Relaxed structures from a DFT study of these cases:
- interstitial He in Ru2Al3 (I4/mmm)
- a neutral Al vacancy in Ru2Al3 (I4/mmm); the lowest of the inequivalent Al sites
- He trapped at a vacancy of Al in Ru2Al3 (I4/mmm); the lowest of the inequivalent Al sites
- a neutral Ru vacancy in Ru2Al3 (I4/mmm)
- He trapped at a vacancy of Ru in Ru2Al3 (I4/mmm)
- He migration by the interstitial mechanism in Ru2Al3 (I4/mmm)

They can include metastable forms, forms that only their symmetry keeps from distorting, and reference structures, such as a clean host or a free molecule. Many lattices were held, and may come from another functional. Learned potentials proposed many of the starting structures, and made any amorphous part.

A supercell (75 Al, 1 He and 50 Ru atoms), relaxed in r2SCAN:
126
Lattice="7.6993 -7.6993 -7.1388 7.6993 7.6993 7.1388 -7.6993 -7.6993 7.1388" pbc="T T T"
Ru 6.157 -6.187 -5.624
Ru 9.253 -6.14 -5.616
Ru 6.158 -9.238 -5.351
Al 7.733 -7.66 -4.32
Al 3.071 -12.321 -2.763
Al 3.066 -9.236 -2.757
Al 6.157 -9.237 -2.778
Al 3.071 -6.15 -2.763
Al 9.242 -6.151 -2.763
Al 6.157 -6.146 -2.757
Al 3.073 -3.073 -2.775
Al 6.157 -3.077 -2.769
Al 9.241 -3.073 -2.775
Al 12.28 -3.114 -2.82
Ru 4.611 -10.782 -1.512
Ru 4.611 -7.691 -1.513
Ru 7.702 -7.691 -1.513
Ru 4.612 -4.609 -1.511
Ru 7.7 -4.609 -1.511
Ru 10.761 -4.633 -1.522
Al 0.119 -15.275 0
Al 3.081 -12.312 0
Al 3.067 -9.236 0
Al 6.157 -9.236 0
Al 3.081 -6.161 0
Al 9.232 -6.161 0
Al 6.157 -6.146 0
Al 0.112 -3.192 0
Al 12.198 -3.197 0
Al 3.07 -3.069 0
Al 6.157 -3.074 0
Al 9.243 -3.069 0
He 13.838 -1.511 -0.001
Al 3.071 -0.005 0
Al 6.157 0 0
Al 9.242 -0.005 0
Ru -1.543 -10.782 1.516
Ru 1.529 -10.78 1.51
Ru 4.611 -10.782 1.512
Ru -1.543 -7.691 1.516
Ru 1.53 -7.692 1.511
Ru 4.611 -7.691 1.513
Ru 7.702 -7.69 1.512
Ru -1.543 -4.588 1.515
Ru 1.552 -4.632 1.521
Ru 4.612 -4.609 1.511
Ru 7.701 -4.609 1.51
Ru 10.761 -4.633 1.522
Ru 1.508 -1.537 1.515
Ru 4.611 -1.537 1.516
Ru 7.702 -1.537 1.516
Ru 10.806 -1.537 1.514
Ru 4.612 1.535 1.511
Ru 7.701 1.535 1.511
Ru 10.759 1.56 1.523
Al -0.007 -12.321 2.775
Al 3.071 -12.321 2.763
Al -0.002 -9.236 2.769
Al 3.066 -9.237 2.757
Al 6.157 -9.237 2.777
Al -0.007 -6.152 2.775
Al 3.071 -6.151 2.763
Al 9.242 -6.151 2.763
Al 6.157 -6.146 2.757
Al 0.034 -3.114 2.819
Al 3.073 -3.073 2.775
Al 6.157 -3.077 2.769
Al 9.241 -3.073 2.774
Al 12.28 -3.114 2.819
Al 3.073 -0.002 2.775
Al 6.157 0.003 2.769
Al 9.241 -0.002 2.775
Al 12.279 0.039 2.819
Al 4.58 -7.66 4.319
Al 7.734 -7.66 4.319
Al 7.733 4.585 4.319
Al -4.627 -7.701 4.363
Al -1.543 -7.696 4.37
Al 1.542 -7.701 4.363
Al -1.543 -4.628 4.382
Al 1.542 -4.622 4.375
Al 4.622 -4.621 4.363
Al 7.692 -4.621 4.364
Al 1.548 -1.537 4.382
Al 4.616 -1.537 4.37
Al 7.697 -1.537 4.37
Al 4.621 1.547 4.364
Al 7.692 1.547 4.364
Ru 6.158 -9.238 5.35
Ru -3.088 -9.236 5.623
Ru 0.003 -9.236 5.622
Ru 3.107 -9.236 5.624
Ru -3.087 -6.164 5.628
Ru 0.002 -6.164 5.627
Ru 6.156 -6.187 5.624
Ru 3.06 -6.139 5.615
Ru 9.253 -6.14 5.616
Ru 0.003 -3.083 5.626
Ru 3.084 -3.081 5.627
Ru 6.156 -3.082 5.622
Ru 9.229 -3.081 5.628
Ru 3.084 0.007 5.628
Ru 6.156 0.008 5.623
Ru 9.229 0.007 5.628
Ru 6.156 3.111 5.623
Ru 9.252 3.067 5.617
Al 4.489 -7.57 7.138
Al -1.542 -4.628 7.139
Al 1.533 -4.612 7.139
Al 4.624 -4.623 7.138
Al 7.689 -4.624 7.139
Al 1.548 -1.537 7.138
Al 4.62 -1.537 7.138
Al 7.693 -1.537 7.139
Al 4.625 1.549 7.138
Al 7.689 1.549 7.139
Ru 3.084 -3.081 8.65
Ru 3.084 0.008 8.649
Ru 0.003 -3.083 8.651
Al -1.543 -4.628 9.895
Al 1.542 -4.622 9.902
Al 4.622 -4.621 9.914
Al 1.548 -1.537 9.895
Al 4.616 -1.537 9.907
Al 4.621 1.547 9.914
Ru 1.508 -1.537 12.762

A supercell (75 Al, 1 He and 50 Ru atoms), relaxed in r2SCAN:
126
Lattice="7.6993 -7.6993 -7.1388 7.6993 7.6993 7.1388 -7.6993 -7.6993 7.1388" pbc="T T T"
Ru 6.159 -6.145 -5.619
Al 3.065 -9.239 -2.782
Al 3.081 -6.161 -2.781
Al 6.159 -6.145 -2.782
Al 3.072 -3.078 -2.772
Al 6.159 -3.077 -2.768
Al 9.246 -3.078 -2.772
Ru 4.613 -7.693 -1.542
Ru 4.615 -4.614 -1.516
Ru 7.703 -4.614 -1.516
Al 0 -12.318 0.007
Al 0.002 -9.239 0.002
Al 3.066 -9.239 -0.019
Al 0 -6.16 0.007
Al 3.075 -6.155 -0.01
Al 6.159 -6.146 -0.019
Al 0.047 -3.127 0.04
Al 3.08 -3.08 0.007
Al 6.159 -3.082 0.002
Al 9.238 -3.08 0.007
Al 3.08 0 0.007
Al 6.159 0.002 0.002
Al 9.238 0 0.007
Ru -1.54 -10.775 1.517
Ru 1.546 -10.775 1.522
Ru -1.54 -7.704 1.516
Ru 1.546 -7.703 1.522
Ru 4.591 -7.671 1.473
Ru -1.54 -4.634 1.52
Ru 1.542 -4.623 1.523
Ru 4.623 -4.626 1.522
Ru 7.695 -4.626 1.522
Ru -1.54 -1.54 1.534
Ru 1.554 -1.54 1.52
Ru 4.624 -1.54 1.516
Ru 7.695 -1.54 1.516
Ru 10.765 -1.54 1.52
Ru 1.542 1.542 1.523
Ru 4.623 1.545 1.522
Ru 7.695 1.545 1.522
Ru 10.776 1.542 1.522
Al 6.158 -9.238 2.29
Al 0.003 -12.311 2.775
Al 0.003 -9.239 2.774
Al 3.108 -9.239 2.773
Al 0.003 -6.168 2.775
Al 6.159 -6.188 2.773
Al 3.063 -6.143 2.764
Al -0.002 -3.078 2.786
Al 3.087 -3.083 2.775
Al 6.159 -3.083 2.774
Al 9.231 -3.083 2.775
Al -0.002 -0.002 2.786
Al 3.087 0.003 2.775
Al 6.159 0.003 2.774
Al 9.231 0.002 2.775
Al 12.321 -0.002 2.786
Al -1.54 -1.54 4.311
Al -4.627 -7.701 4.367
Al -1.54 -7.702 4.371
Al 1.547 -7.701 4.366
Al 4.551 -7.631 4.404
Al -4.618 -4.619 4.358
Al -1.54 -4.635 4.356
Al 1.539 -4.619 4.358
Al 4.621 -4.627 4.367
Al 7.698 -4.627 4.366
Al 1.554 -1.54 4.356
Al 4.622 -1.54 4.371
Al 7.697 -1.54 4.371
Al 1.538 1.538 4.358
Al 4.621 1.547 4.367
Al 7.697 1.547 4.366
Al 7.771 4.547 4.404
Al 4.549 4.55 4.404
Ru -3.089 -9.239 5.623
Ru 0.008 -9.239 5.623
Ru 3.109 -9.239 5.619
Ru -3.084 -6.166 5.622
Ru 0.004 -6.166 5.623
Ru 6.159 -6.188 5.619
Ru 3.06 -6.14 5.645
Ru -3.086 -3.087 5.597
Ru 0.007 -3.087 5.598
Ru 3.086 -3.084 5.623
Ru 6.159 -3.089 5.623
Ru 9.233 -3.084 5.622
Ru 0.006 0.006 5.598
Ru 3.086 0.004 5.622
Ru 6.159 0.008 5.623
Ru 9.233 0.004 5.622
Ru 3.06 3.06 5.645
Ru 6.159 3.109 5.619
Ru 9.259 3.059 5.645
Ru 6.159 6.159 5.922
Al -1.54 -1.54 6.961
Al -4.624 -4.625 7.129
Al -1.54 -4.634 7.12
Al 1.544 -4.625 7.129
Al 4.619 -4.619 7.146
Al 1.553 -1.54 7.12
Al 4.617 -1.54 7.141
Al 1.544 1.544 7.129
Al 4.619 1.539 7.146
Al -7.652 -7.652 7.179
Al 4.572 -7.652 7.179
Al 4.572 4.572 7.179
Ru -3.107 -3.107 8.612
Ru 0.027 -3.107 8.613
Ru 0.027 0.027 8.613
Ru 3.074 -3.076 8.661
Ru 3.074 -0.004 8.661
Ru 3.077 3.077 8.661
Al -4.636 -4.637 9.902
Al -1.54 -4.591 9.912
Al 1.557 -4.637 9.902
Al 4.617 -4.612 9.914
Al 1.51 -1.54 9.913
Al 4.616 -1.54 9.913
Al 4.617 1.531 9.914
Al 1.557 1.557 9.902
Al 4.621 4.621 9.925
He -1.529 -1.547 11.058
Al 0.07 0.071 11.543
Ru 1.509 -1.54 12.757
Ru 1.56 1.56 12.784

A supercell (74 Al, 1 He and 50 Ru atoms), relaxed in r2SCAN:
125
Lattice="7.6993 -7.6993 -7.1388 7.6993 7.6993 7.1388 -7.6993 -7.6993 7.1388" pbc="T T T"
Ru 6.152 -9.232 -5.623
Ru 6.153 -6.152 -5.615
Ru 9.233 -6.151 -5.623
Al 7.689 -7.688 -4.36
Al 3.081 -9.24 -2.773
Al 6.156 -9.238 -2.777
Al 9.239 -6.154 -2.777
Al 6.139 -6.137 -2.77
Al 9.241 -3.079 -2.773
Al 3.081 -6.13 -2.737
Al 6.131 -3.08 -2.737
Ru 4.62 -7.708 -1.517
Ru 7.692 -7.691 -1.525
Ru 4.626 -4.625 -1.463
Ru 7.709 -4.619 -1.517
Al 3.081 -9.239 0
Al 3.081 -6.174 0.016
Al 0.011 -6.149 -0.006
Al 6.15 -6.148 -0.006
Al -0.014 -3.08 0.016
Al 3.08 -3.079 -0.035
Al 6.175 -3.08 0.016
Al 9.24 -3.079 0
Al 0.011 -0.01 -0.006
Al 3.08 0.015 0.016
Al 6.15 -0.01 -0.006
Ru -1.568 -10.779 1.522
Ru 1.534 -10.779 1.515
Ru -1.547 -7.707 1.524
Ru 1.533 -7.707 1.516
Ru 4.628 -7.707 1.515
Ru -1.547 -4.627 1.515
Ru 1.535 -4.625 1.538
Ru 4.626 -4.625 1.538
Ru 7.708 -4.626 1.515
Ru 1.535 -1.534 1.538
Ru 4.626 -1.534 1.538
Ru 7.708 -1.532 1.516
Ru 10.78 -1.533 1.515
Ru 4.628 1.548 1.516
Ru 7.708 1.547 1.524
Ru 10.78 1.569 1.521
Al -0.011 -12.31 2.78
Al -0.011 -9.247 2.78
Al 3.081 -9.241 2.769
Al -0.01 -6.17 2.778
Al 3.081 -6.169 2.778
Al 6.172 -6.17 2.778
Al -0.009 -3.08 2.778
Al 3.081 -3.08 2.785
Al 6.17 -3.079 2.778
Al 9.242 -3.079 2.769
Al 3.08 0.01 2.778
Al 6.172 0.012 2.778
Al 9.249 0.012 2.78
Al 12.311 0.012 2.78
Al 1.539 -4.621 4.345
Al 4.622 -4.621 4.345
Al 1.539 -1.538 4.345
Al 4.622 -1.538 4.345
Al -4.619 -7.728 4.402
Al -1.561 -7.721 4.369
Al 1.54 -7.704 4.362
Al 4.621 -7.704 4.362
Al -4.619 -4.618 4.366
Al -1.544 -4.62 4.362
Al 7.705 -4.62 4.362
Al 7.705 -1.539 4.362
Al 4.621 1.545 4.362
Al 7.722 1.562 4.369
Al 4.619 4.62 4.366
Al 7.729 4.62 4.402
Ru 0.01 -9.239 5.622
Ru 3.081 -9.24 5.625
Ru 6.151 -9.239 5.621
Ru -0.007 -6.167 5.614
Ru 3.081 -6.166 5.616
Ru 6.168 -6.167 5.614
Ru -3.079 -6.15 5.622
Ru 9.24 -6.15 5.622
Ru -3.08 -3.079 5.625
Ru -0.006 -3.08 5.616
Ru 3.08 -3.079 5.585
Ru 6.167 -3.079 5.616
Ru 9.241 -3.079 5.625
Ru 3.08 0.007 5.616
Ru 6.168 0.008 5.614
Ru 9.241 -0.009 5.622
Ru 3.081 3.081 5.625
Ru 6.151 3.08 5.621
Ru -3.073 -9.233 5.676
Ru 9.234 3.074 5.676
Al 1.543 -7.686 7.141
Al 4.619 -7.686 7.141
Al 1.507 -4.653 7.113
Al 4.654 -4.653 7.113
Al -4.619 -4.619 7.139
Al -1.526 -4.618 7.141
Al 7.687 -4.617 7.141
Al -1.526 -1.541 7.141
Al 1.507 -1.506 7.113
Al 4.654 -1.506 7.113
Al 7.687 -1.541 7.141
Al 1.542 1.527 7.141
Al 4.619 1.527 7.141
Al 4.62 4.62 7.139
Ru 3.081 -3.079 8.433
Ru -3.072 -3.079 8.654
Ru 0.03 -3.08 8.66
Ru 0.008 -0.007 8.663
Ru 3.08 -0.029 8.66
Ru 3.081 3.073 8.654
Al -4.619 -4.617 9.908
Al -1.527 -4.611 9.918
Al 1.583 -4.577 9.925
Al 4.578 -4.577 9.925
Al 1.583 -1.583 9.925
Al 4.577 -1.582 9.925
Al -1.527 -1.548 9.918
Al 1.549 1.528 9.918
Al 4.612 1.528 9.918
Al 4.619 4.62 9.908
He 3.081 -3.081 11.177
Al 0.022 -0.021 11.508
Ru 1.535 -1.534 12.814

A supercell (75 Al, 1 He and 49 Ru atoms), relaxed in r2SCAN:
125
Lattice="7.6993 -7.6993 -7.1388 7.6993 7.6993 7.1388 -7.6993 -7.6993 7.1388" pbc="T T T"
Ru 6.16 -9.232 -5.648
Ru 9.233 -6.159 -5.648
Al 7.672 -7.67 -4.406
Al 3.104 -9.214 -2.784
Al 6.16 -9.21 -2.772
Al 3.108 -6.159 -2.771
Al 9.211 -6.159 -2.772
Al 3.104 -3.104 -2.784
Al 6.16 -3.108 -2.772
Al 9.215 -3.104 -2.784
Al 6.16 -6.159 -2.637
Ru 4.624 -10.77 -1.526
Ru 4.619 -7.7 -1.471
Ru 4.618 -4.618 -1.471
Ru 7.701 -4.618 -1.471
Ru 10.771 -4.624 -1.526
Al 0.075 -12.244 -0.053
Al 0.074 -0.074 -0.053
Al 12.246 -0.075 -0.052
Al 3.085 -12.297 -0.011
Al 0.021 -9.234 -0.011
Al 3.075 -9.243 0.007
Al 0.013 -6.159 -0.006
Al 3.069 -6.159 0.012
Al 0.022 -3.084 -0.011
Al 3.076 -3.075 0.007
Al 6.16 -3.068 0.012
Al 9.244 -3.075 0.007
Al 12.298 -3.085 -0.011
Al 3.085 -0.021 -0.011
Al 6.16 -0.012 -0.006
Al 9.234 -0.021 -0.011
Al 6.16 -6.159 0.053
Ru -1.54 -10.786 1.491
Ru 1.531 -10.787 1.515
Ru -1.539 -7.697 1.505
Ru 1.535 -7.702 1.518
Ru 4.617 -7.702 1.539
Ru -1.539 -4.621 1.506
Ru 1.535 -4.616 1.519
Ru 4.617 -4.616 1.539
Ru 7.703 -4.616 1.539
Ru 1.532 -1.531 1.515
Ru 4.617 -1.534 1.518
Ru 7.703 -1.534 1.518
Ru 10.788 -1.531 1.515
Ru 4.622 1.541 1.505
Ru 7.699 1.54 1.506
Ru 10.787 1.54 1.49
Al -0.028 -12.348 2.734
Al 12.347 0.029 2.733
Al 3.065 -9.254 2.776
Al -0.009 -9.245 2.772
Al -0.005 -6.159 2.766
Al 3.071 -6.159 2.775
Al 6.16 -6.159 2.793
Al -0.009 -3.073 2.772
Al 3.065 -3.064 2.776
Al 6.16 -3.071 2.776
Al 9.254 -3.064 2.776
Al 3.074 0.01 2.772
Al 6.16 0.006 2.767
Al 9.246 0.01 2.772
Al 4.602 -7.717 4.35
Al 4.602 -4.602 4.35
Al 7.717 -4.602 4.349
Al -4.613 -7.698 4.361
Al -1.54 -7.7 4.367
Al 1.534 -7.698 4.361
Al -4.613 -4.62 4.361
Al -1.539 -4.618 4.367
Al 1.534 -4.62 4.361
Al 1.516 -1.515 4.355
Al 4.621 -1.533 4.361
Al 7.699 -1.533 4.361
Al 4.619 1.54 4.367
Al 7.701 1.54 4.367
Al 4.621 4.614 4.361
Al 7.699 4.614 4.361
Ru 3.06 -9.258 5.601
Ru -3.075 -9.248 5.613
Ru -0.004 -9.248 5.613
Ru 6.16 -9.228 5.633
Ru -3.078 -6.159 5.626
Ru -0.001 -6.159 5.627
Ru 3.09 -6.159 5.633
Ru 6.16 -6.159 5.597
Ru 9.229 -6.159 5.633
Ru -0.004 -3.07 5.613
Ru 3.061 -3.059 5.6
Ru 6.16 -3.09 5.632
Ru 9.259 -3.06 5.6
Ru 3.071 0.005 5.613
Ru 6.16 0.002 5.626
Ru 9.248 0.005 5.614
Ru 6.16 3.079 5.626
Ru 9.249 3.076 5.614
Ru 0.002 -0.001 5.668
Al -1.539 -4.606 7.133
Al 1.535 -4.598 7.128
Al 4.545 -4.545 7.086
Al 1.545 -1.544 7.145
Al 4.599 -1.534 7.128
Al 4.607 1.54 7.133
Al -1.539 -1.551 7.151
Al 1.552 1.54 7.151
He 6.16 -6.161 8.335
Ru -3.082 -3.085 8.657
Ru 0.004 -3.085 8.657
Ru 3.089 -3.088 8.654
Ru 0.004 -0.003 8.678
Ru 3.086 -0.003 8.657
Ru 3.085 3.083 8.657
Al -4.625 -4.628 9.91
Al -1.539 -4.624 9.905
Al 1.547 -4.629 9.91
Al 4.648 -4.648 9.873
Al 1.555 -1.554 9.915
Al -1.539 -1.548 9.914
Al 4.63 -1.546 9.91
Al 1.549 1.54 9.914
Al 4.625 1.54 9.905
Al 4.629 4.626 9.911
Al 0.018 -0.017 11.488
Ru 1.56 -1.559 12.739
